DFT results

Q: What does r2SCAN give for tetragonal Mo2NdO8Tl in P4/nnc, #126 (300 K)?
A: The frequency at 50% cumulative lattice thermal conductivity is 83 1/cm and the frequency at 90% cumulative lattice thermal conductivity is 311 1/cm.

Task: estimate the r²SCAN+rVV10 result for monoclinic AgInSTe in Cc, #9 (300 K).
Answer: frequency at 50% cumulative lattice thermal conductivity 20 1/cm and frequency at 90% cumulative lattice thermal conductivity 69 1/cm

Task: estimate the r2SCAN result for rhombohedral S3SeZn4 in R3m, #160 (600 K).
Answer: frequency at 50% cumulative lattice thermal conductivity 43 1/cm and frequency at 90% cumulative lattice thermal conductivity 97 1/cm

Task: estimate the r²SCAN+U+rVV10 result for monoclinic CrMn5O12 in C2/m, #12 (300 K).
Answer: frequency at 50% cumulative lattice thermal conductivity 146 1/cm and frequency at 90% cumulative lattice thermal conductivity 316 1/cm

Task: estimate the r2SCAN result for defect chalcopyrite CdGa2S4 in I-4 (at 300 K).
Answer: frequency at 50% cumulative lattice thermal conductivity 38 1/cm and frequency at 90% cumulative lattice thermal conductivity 67 1/cm

Q: What does r2SCAN give for rhombohedral GaO6RhZn3 in R3m, #160 (600 K)?
A: The frequency at 50% cumulative lattice thermal conductivity is 90 1/cm and the frequency at 90% cumulative lattice thermal conductivity is 203 1/cm.

Q: What does r2SCAN give for cubic Ba2GaO6Ta in Fm-3m, #225 (600 K)?
A: The frequency at 50% cumulative lattice thermal conductivity is 85 1/cm and the frequency at 90% cumulative lattice thermal conductivity is 336 1/cm.

Task: estimate the r2SCAN result for monoclinic O20Sn9Ti in C2/m, #12 (600 K).
Answer: frequency at 50% cumulative lattice thermal conductivity 84 1/cm and frequency at 90% cumulative lattice thermal conductivity 204 1/cm

Task: estimate the r2SCAN result for tetragonal CdMg2S5Zn2 in I-4m2, #119 (300 K).
Answer: frequency at 50% cumulative lattice thermal conductivity 43 1/cm and frequency at 90% cumulative lattice thermal conductivity 130 1/cm

Task: estimate the r²SCAN+rVV10 result for monoclinic Ni2PtS6 in C2/m, #12 (600 K).
Answer: frequency at 50% cumulative lattice thermal conductivity 76 1/cm and frequency at 90% cumulative lattice thermal conductivity 160 1/cm

Task: estimate the r2SCAN result for tetragonal As4Be2SiSn in I-4, #82 (600 K).
Answer: frequency at 50% cumulative lattice thermal conductivity 57 1/cm and frequency at 90% cumulative lattice thermal conductivity 130 1/cm

Q: What does r²SCAN+U give for rhombohedral CuF6Ni in R-3, #148 (300 K)?
A: The frequency at 50% cumulative lattice thermal conductivity is 86 1/cm and the frequency at 90% cumulative lattice thermal conductivity is 216 1/cm.